Simulation summary

PET-OMat-S (machine-learned potential) predicts that CrPt4Zn in No. 123 (remark: not the ground state) has a Hill-averaged shear modulus GH of 79.25 GPa, a modulus of elasticity (Hill average) of 209.8 GPa, a single-crystal elastic constant C11 of 347.3 GPa, a single-crystal elastic constant C12 of 87.05 GPa, a single-crystal elastic constant C13 of 159.8 GPa and a single-crystal elastic constant C33 of 277.9 GPa.

N12-SX predicts that MnSnCl6 in No. 149 (at the lattice parameters of MgSnCl6) has a maximum spin magnetic moment on a single atom of 4.441 Bohr magnetons.